Computed values

crystal, space group, theory, volume [Å³/atom]
monoclinic NiPt3Si4, P21/m, PET-OMat-S (machine-learned potential), 14.5